| crystal | space group | case | theory | remark | result |
|---|---|---|---|---|---|
| CrB-type VB | #63 | uniaxially strained by -4.5% along [010] | r2SCAN+rVV10 | - | density of states within about 0.2 eV of the Fermi level 0.271 states/eV per atom; mean Fermi velocity 3.804 10⁵ m/s |
| V8Zn | I4/mmm | -0.5% uniaxial strain along [100] | BEEF-vdW | doubtful: the average over energy may be far from the value at the Fermi level itself, and can even change the other way | density of states within about 0.2 eV of the Fermi level 1.269 states/eV per atom |
| tetragonal Ti$_{2}$FeIr$_{2}$PdZn$_{2}$ | #115 | - | PBEsol+SOC | - | density of states within about 0.2 eV of the Fermi level 0.199 states/eV per atom |
| trigonal Co$_{2}$NiPt$_{3}$ | #156 | - | MGGAC | - | density of states within about 0.2 eV of the Fermi level 0.832 states/eV per atom; spin polarisation near the Fermi level -58.74 %; largest spin moment on one atom 2.178 μB |
| tetragonal ScTaRuIn | #99 | fixed ScZrRuIn cell | BEEF-vdW | - | density of states within about 0.2 eV of the Fermi level 1.081 states/eV per atom; mean Fermi velocity 2.069 10⁵ m/s |
| HfRh4Ag2Si | P4/mmm | on the lattice of HfRh4Zn2Si | r2SCAN+SOC | - | density of states within about 0.2 eV of the Fermi level 0.512 states/eV per atom |
| trigonal WVSSe$_{3}$ | #156 | - | TM | - | density of states within about 0.2 eV of the Fermi level 0.536 states/eV per atom |
| cubic TiAuF$_{6}$ | #225 | - | SOGGA | - | density of states within about 0.2 eV of the Fermi level 0.650 states/eV per atom |
| Au2AsSe | R-3m | - | HSE06 | - | density of states within about 0.2 eV of the Fermi level 0.369 states/eV per atom; mean Fermi velocity 8.649 10⁵ m/s |
| hexagonal ZrPo | #194 | uniaxially strained by +1.5% along [1-100] | LDA | - | density of states within about 0.2 eV of the Fermi level 0.400 states/eV per atom |
| trigonal Ag$_{4}$CuIn$_{3}$ | #156 | -0.8% isotropic strain within the (11-20) plane | r²SCAN | - | density of states within about 0.2 eV of the Fermi level 0.271 states/eV per atom; energy relative to the unstrained cell 0.871 meV/atom; mean in-plane stress, positive in tension -1.108 GPa |
| Nb2NiCo3 | R-3m | - | r²SCAN | - | density of states within about 0.2 eV of the Fermi level 1.333 states/eV per atom |
| trigonal In$_{6}$Ag$_{2}$Ga | #164 | - | r²SCAN | - | density of states within about 0.2 eV of the Fermi level 0.368 states/eV per atom |
| monoclinic WV$_{2}$S$_{6}$ | #12 | - | HLE17 | - | density of states within about 0.2 eV of the Fermi level 0.438 states/eV per atom |
| Ta2NbN3 | P-6 | +1.5% biaxial strain in the (0001) plane, other dimensions held | LAK | - | density of states within about 0.2 eV of the Fermi level 0.091 states/eV per atom |
| cubic Mn$_{3}$Ni | #223 | - | TM | - | density of states within about 0.2 eV of the Fermi level 1.265 states/eV per atom |
| orthorhombic BaAg$_{2}$MnS$_{4}$ | #23 | strained +0.75% in shear between [001] and [100] | GGA-PBEsol | - | density of states within about 0.2 eV of the Fermi level 0.372 states/eV per atom; spin polarisation near the Fermi level 86.34 %; largest spin moment on one atom 2.852 μB; energy relative to the unstrained cell 0.037 meV/atom; shear stress 0.072 GPa |
| rhombohedral Ti$_{2}$CoCuAl$_{4}$ | #166 | (11-20) in-plane biaxial strain of +1%, no out-of-plane cell relaxation | r²SCAN | - | density of states within about 0.2 eV of the Fermi level 0.762 states/eV per atom; energy relative to the unstrained cell 2.249 meV/atom; mean in-plane stress, positive in tension 2.624 GPa |
| LaCoZn3 | Pm-3m | at 15 GPa | r²SCAN | - | density of states within about 0.2 eV of the Fermi level 0.568 states/eV per atom; spin polarisation near the Fermi level 8.52 %; largest spin moment on one atom 0.548 μB |
| orthorhombic ZnRhSi$_{2}$ | #59 | - | r²SCAN | - | density of states within about 0.2 eV of the Fermi level 0.281 states/eV per atom |
| MnZn2 | P4/mmm | - | GGA-PBEsol | not the ground state | density of states within about 0.2 eV of the Fermi level 0.773 states/eV per atom; mean Fermi velocity 3.753 10⁵ m/s; spin polarisation near the Fermi level -54.57 %; shear modulus (Hill average) 39.67 GPa; Young's modulus (Hill average) 102.3 GPa; elastic constant C11 149.5 GPa |
| orthorhombic ordered Hf$_{0.5}$Zr$_{0.5}$CoZn | #38 | - | r²SCAN | - | density of states within about 0.2 eV of the Fermi level 0.518 states/eV per atom |
| cubic TaNiCo$_{4}$ | #216 | - | mBEEF | - | density of states within about 0.2 eV of the Fermi level 1.089 states/eV per atom; spin polarisation near the Fermi level -59.26 %; largest spin moment on one atom 1.531 μB |
| Mg3Y3Au2Cu | P-62m | - | BEEF-vdW | - | density of states within about 0.2 eV of the Fermi level 0.773 states/eV per atom |
| monoclinic Au$_{3}$BiTe$_{4}$ | #12 | fixed Ag$_{3}$BiTe$_{4}$ cell | HSE06 | - | density of states within about 0.2 eV of the Fermi level 0.243 states/eV per atom |
| monoclinic CrSi | #14 | uniaxially strained by -3% along [100] | MGGAC | - | density of states within about 0.2 eV of the Fermi level 0.524 states/eV per atom |
| URh5Al2 intermetallic | I4/mmm | - | HISS | - | density of states within about 0.2 eV of the Fermi level 0.577 states/eV per atom |
| tetragonal ZrNb$_{2}$Mn | #123 | - | HSE06 | - | density of states within about 0.2 eV of the Fermi level 0.698 states/eV per atom; mean Fermi velocity 4.826 10⁵ m/s |
| La3Pt2CuIn3 | P-62m | - | GAM | - | density of states within about 0.2 eV of the Fermi level 0.637 states/eV per atom |
| Ag9Zn | Pmmm | - | LDA | doubtful: the k-mesh, or the interpolation on it, may be too coarse | density of states within about 0.2 eV of the Fermi level 0.284 states/eV per atom |
| orthorhombic La$_{6}$GeSb$_{2}$ | #38 | - | LDA (VWN) | - | density of states within about 0.2 eV of the Fermi level 1.158 states/eV per atom |
| tetragonal ScTa$_{2}$Al$_{4}$ | #139 | fixed ScTa$_{2}$Ga$_{4}$ cell | r²SCAN | - | density of states within about 0.2 eV of the Fermi level 0.352 states/eV per atom |